DFT results

Compound & Symmetry & Case & Method & Remark & Formation energy with Fermi level in mid gap [eV] \\
\hline
Ag10O13Si4 & P-1 & Cl substituting for O, Wyckoff 2i, x = 0.18, y = 0.12, z = 0.22, at equilibrium with the decomposition phases & r2SCAN with HSE06 band edges & - & 2.08 \\
MgCd2Te3 & Cc & Cd on Te's site, site 4a at 0.38 0.42 0.13, in the growth that favours it most & r2SCAN+rVV10 with HSE06 band edges & further charges may be stable & 2.54 \\
Mg2Si & Fm-3m & Mg interstitial, at the allowed chemical potentials that minimize its formation energy & r2SCAN with HSE06 band edges & further charges may be stable & 0.88 \\
Al4O8Si & C2/m & N substituting for O, Wyckoff 4i, x = 0.36, y = 0, z = 0.54, growth conditions giving the defect its lowest formation energy & r2SCAN with HSE06 band edges & - & 1.76 \\
GeIn2S4 & Pnma & Mg substituting for In, 4c site (0.12, 0.25, 0.64), most favorable growth conditions for this defect & r2SCAN with HSE06 band edges & further charges may be stable & 0.38 \\
Ag5Ba2LaS6 & C2/m & Mg substituting for La, at the allowed chemical potentials that minimize its formation energy & r2SCAN with HSE06 band edges & further charges may be stable & 0.28 \\
chalcopyrite As2MgSi & I-42d & As-site vacancy, at the allowed chemical potentials that minimize its formation energy & r2SCAN with HSE06 band edges & - & 2.85 \\
As4Cd2SiSn & I-4 & P substituting for Si, at the allowed chemical potentials that minimize its formation energy & r2SCAN+rVV10 with HSE06 band edges & - & 0.79 \\